Calculations on N on O's site next to Sc on Zr's site in monoclinic ZrO2 in P21/c with HSE06 yield an E(2+/+) - E_VBM of 1.79 eV, an E_CBM - E(2+/+) of 3.42 eV, an E(+/2-) - E_VBM of 2.15 eV and an E_CBM - E(+/2-) of 3.06 eV.
Calculations on the (110) surface of AgB2S4O16 in P-1 (ending in O over half a plane of O, S (out of SO), O (out of SO), half a plane of O, O, B, S, O and O) with r²SCAN yield a site-projected magnetic moment of the outermost Ag atoms of 0.43 μB.
Calculations on the point defect Si_Al in CaAl4O7 in C2/c, no. 15 (at (0.16, 0.09, 0.8), Wyckoff 8f, defect E_form minimized over allowed chemical potentials) with r2SCAN with HSE06 band edges (remark: further charges may be stable) yield a ΔE_f(q = +1) with the Fermi energy at the VBM of -3.38 eV and a ΔE_f(q = -1) with the Fermi energy at the VBM of 7.93 eV.
Calculations on the (001) surface of Ca2NiWO6 in P21/c (ending in half a plane of Ca2O2 over 2 O) with r2SCAN+U yield a lowest empty surface level below the bottom of the conduction band of 0.52 eV and a tensile surface stress τ averaged over in-plane directions of 0.9 N/m.
Calculations on Li on Cd's site in Mg2CdZnS4 in I-42m (in the growth that favours it most) with r2SCAN with HSE06 band edges (remark: further charges may be stable) yield a ΔE_f(q = +1) with the Fermi energy at the VBM of 1.15 eV, a ΔE_f(q = 0) with the Fermi energy at the VBM of 1.15 eV and a ΔE_f(q = -1) with the Fermi energy at the VBM of 2.02 eV.
With r2SCAN+rVV10, we obtain for the (011) facet of LaYTe3 in Cmcm, no. 63 (Te-terminated, with Te and Te beneath) a tensile surface stress τ averaged over in-plane directions of 1.5 N/m.
Calculations on KHgCoCl6 in C2 with r2SCAN+U+rVV10 yield a volume per atom of 30.1 Å3/atom.
With r2SCAN with HSE06 band edges, we obtain for the point defect Si_N in cubic spinel Ge3N4 a no. of unpaired e⁻ (charge +3) of 0.00, a no. of unpaired e⁻ (charge +2) of 1, a no. of unpaired e⁻ (charge +1) of 0.00, a no. of unpaired e⁻ (charge 0) of 1 and a no. of unpaired e⁻ (charge -1) of 0.00.